First-principles data

According to r2SCAN, Pt2Fe3Si2 (C2/m) has a total magnetic moment per atom of 1.1 μB per atom.

At the PBEsol level, MnCoGe (10-10) (P6₃/mmc) (13.9 Å film) shows a total magnetic moment per atom of 1.0 μB per atom.

At the MS-B86bl level, the (100) surface of MnAlSi (P4/nmm) (9.5 Å film) shows a total magnetic moment per atom of 0.7 μB per atom.

At the HSE06 level, Rh₂Co₃Ni (11-20) (P3m1) (7.7 Å film) shows a total magnetic moment per atom of 1.6 μB per atom.

At the r2SCAN level, CsNpCuS₃ (Cmcm) shows a total magnetic moment per atom of 0.5 μB per atom.

In the lab, Co2FeAl (Heusler, Fm-3m) shows a saturation moment per atom of 1.3 μB. According to r²SCAN+rVV10, Co₂FeAl (I4/mmm) has a total magnetic moment per atom of 1.3 μB per atom.

At the PBEsol level, LaCoNiAs₂ (I-4m2) shows a total magnetic moment per atom of 0.1 μB per atom.

At the optB88-vdW level, the (11-20) surface of FeNiGe (P63/mmc) (8.0 Å film) (remark: not the ground state) shows a total magnetic moment per atom of 0.9 μB per atom.

At the PBEsol level, Ruddlesden–Popper NaPrTiO₄ (100) (3.7 Å film) shows a total magnetic moment per atom of 0.3 μB per atom.

At the HSE06+D3(BJ) level, an isolated sheet of CuS₂C₂O₆F₆ (P-1) (2 layers) shows a total magnetic moment per atom of 0.1 μB per atom.

At the HISS level, dittmarite-type KH₂NiPO₅ (100) (8.3 Å film) shows a total magnetic moment per atom of 0.2 μB per atom.

According to r2SCAN, the (110) surface of TiFeIrGa (F-43m) (4.2 Å film) (remark: doubtful) has a total magnetic moment per atom of 0.4 μB per atom.

According to HSE06, the (110) surface of Co2PdNi2 (I4/mmm) (3.6 Å film) (remark: doubtful: the cells may be in different spin or electronic states, so their differences needn't come from the stated change) has a total magnetic moment per atom of 1.4 μB per atom.

According to HISS, FeSb₂O₆ (100) (P4₂/mnm) (9.4 Å film) has a total magnetic moment per atom of 0.4 μB per atom.

According to PBEsol, ZrMnCu₄ (F-43m) has a total magnetic moment per atom of 0.6 μB per atom.

At the HSE06 level, FeCoNi₂ (P-3m1) (remark: doubtful: the run may have ended in a false, metastable or unconverged electronic or spin state) shows a total magnetic moment per atom of 1.6 μB per atom.

At the HISS level, CsCrSe₂ (11-20) (R-3m) (7.7 Å film) shows a total magnetic moment per atom of 0.8 μB per atom.

According to r2SCAN, CrIr₅ (010) (Cmmm) (17.0 Å film) has a total magnetic moment per atom of 0.2 μB per atom.

According to r2SCAN, Ca3Mg3Ni4O12 (Cmmm) has a total magnetic moment per atom of 0.2 μB per atom.

At the HISS level, CaMnFeSi₂ (I-4m2) shows a total magnetic moment per atom of 1.2 μB per atom.

According to r2SCAN, CrRh₂ (001) (I4₁/amd) (16.9 Å film) (remark: doubtful) has a total magnetic moment per atom of 0.7 μB per atom.

According to r2SCAN, Fe₃Ir (0001) (R-3m) (3.4 Å film) has a total magnetic moment per atom of 2.4 μB per atom.

At the r2SCAN level, a (100) slab of CuAl₈ (about 8 Å thick ({110} on the underlying cubic axes), with Co for the outermost Al) shows a total magnetic moment per atom of 0.3 μB per atom.

According to AM05, Pt₂NiZn (100) (I4/mmm) (3.9 Å film) has a total magnetic moment per atom of 0.1 μB per atom.